Simulation summary

compound & symmetry & system & method & remark & formation energy E$_{f}$ [eV] \\
\hline
triclinic Pb$_{2}$Cd$_{6}$Se$_{5}$Te$_{3}$ & P1, triclinic & neutral Se$_\text{Pb}$ defect (next to 4 Se and 1 Te), 32-atom supercell, elemental reference states & r2SCAN+SOC & doubtful: it includes the strain energy of another functional's geometry & 1.45 \\